Simulation summary

## zinc-blende BP (space group F-43m), S on P's site, with the pure elements as reservoirs
rev-vdW-DF2 with HSE06 band edges results
remark: not checked against measurements
midgap formation energy: 1.17 eV
lowest-formation-energy charge state at midgap: 1 e

## non-crystalline HfO<sub>2</sub> with 6.7 surface OH groups per square nanometer, HfI4 adsorbed on a full inhibitor layer of acetylacetone (enol) (bound by Hacac + OH* → C5H7O2* + H2O; 3.3 per nm²), less one molecule per cell,, in-plane cell area 1.19 nm²
rev-vdW-DF2//r²SCAN+rVV10 results
remark: not checked against measurements; includes a rearrangement of the surface; one patch of a glass that a learned potential made
molecular adsorption energy, E(surface + molecule) − E(surface) − E(molecule): -0.95 eV

## V_O near the interface of m-ZrO<sub>2</sub> (001) over amorphous SiO<sub>2</sub>, d = 4.9 Å from interface 1 into a-SiO<sub>2</sub>, local coordination 2 × Si
HISS results
remark: one site in one model; shallow levels aren't counted
favored charge state at E<sub>F</sub> = E<sub>V</sub> of monoclinic ZrO<sub>2</sub>: 2 e
stable q for E<sub>F</sub> = CBM of monoclinic ZrO<sub>2</sub>: 0.00 e

## dissociation of adsorbed CH<sub>2</sub>NH<sub>2</sub> into adsorbed CHNH<sub>2</sub> and H on Mo/N-terminated β-Mo<sub>2</sub>N(001)
rev-vdW-DF2 results
remark: this method missed its lab check; the program warned about an electronic state
barrier height from the adsorbed reactant to the transition state: 0.71 eV

## layered h-Al<sub>0.67</sub>Sc<sub>0.33</sub>N (constrained flat) doped with 2.08 cat.% Be and with O on 2.08% of the anion sites, zero external stress, random alloy modelled by one Al<sub>31</sub>Sc<sub>16</sub>BeN<sub>47</sub>O SQS
r²SCAN+rVV10 results
mean Bader charge on Al atoms: 2.51 e
mean Bader charge on Sc atoms: 1.88 e
mean Bader charge on Be atoms: 1.74 e
mean Bader charge on N atoms: -2.30 e
mean Bader charge on O atoms: -1.51 e

## SiCl4 adsorbed on Si(100)-(2×1), with one F on each dimer atom, coverage 0.85 per nm², intact
CCSD(T)-corrected RPA+rSE//r²SCAN+rVV10 results
remark: not checked against measurements
adsorption energy, defined as E(adsorbate/surface) − E(surface) − E(free adsorbate): -0.27 eV

## gas-phase dissociation MoCp2(OMe)2 → MoCp(OMe)2 + Cp
r²SCAN-D4//ωB97X-D3(BJ) results
remark: not checked against measurements
energy required to break the bond at T = 0 K: 2.27 eV

## gas-phase negative ion formation via e⁻ + CF<sub>2</sub>Cl<sub>2</sub> → CF<sub>2</sub>Cl⁻ + Cl
r²SCAN-D4//ωB97X-D3(BJ) results
remark: not checked against measurements
thermodynamic energy threshold E<sub>thr</sub> at 0 K: 1.44 eV

## Al<sub>2</sub>O<sub>3</sub> on In<sub>3</sub>GaZn<sub>2</sub>O<sub>8</sub> (both amorphous), O vacancy with added 2 H (charge +4; 0.3 Å into the amorphous In3GaZn2O8 from the interface; nearest its centre are O at 2.0 Å, In at 2.2 Å and O at 2.3 Å) in a stack
PBEsol on HSE06 geometries results
remark: atoms' shifts narrowly missed their lab check; one small model of the interface; includes a wider rearrangement of the stack; the passivant doesn't stay bonded at the defect; a lower structure may be missing
change in initial-state Al 2p binding energy caused by the defect at one atom 5.4 Å from its centre: 0.44 eV

## the first transition state in the aqueous cleavage of the Si-O bond of Si(CH2Cl)(OH)2-OSiH3 (a cluster model of a low-k film or a silane's monolayer) by HF2⁻, 3 further explicit waters, etchant at 1 mol/L, associative path; at this point: Si-F forms and H transfer
B3LYP-D4/C-PCM results
Si–O(leaving group) distance: 1.670 Å
modulus of the imaginary frequency ω<sub>i</sub>: 143 cm-1
r(Si–F, forming): 2.229 Å
∠(incoming group···central atom–leaving group): 175 deg

## quartz (silica) (space group P3<sub>2</sub>21), substitutional lead impurity at the silicon site (PbSi), N↑ − N↓ equivalent to 1 μB at q = -1 and 0 μB at q = -2
HISS results
remark: one vibration describes it poorly; such barriers missed their lab check, and real ones can be far lower
Marcus-theory energy barrier to hole capture, initial charge -2: 1.69 eV

## LaRh2Si2 (space group I4/mmm), r2SCAN structure
DFT-r2SCAN results
mean Fermi velocity v<sub>F</sub>: 5.39 ×10⁵ m/s